Q: What does r2SCAN meta-GGA give for Ag4Cd3Sn (Pmma, orthorhombic)?
A: The magnetization M is 0.0 μB/atom.

Q: What does r2SCAN+rVV10 give for P63/mmc CaIn2P2(0001) covered by Fm-3m TbAs(100) (remark: this method failed a lab check: work of separation)?
A: The interface separation energy is 1.18 J/m2.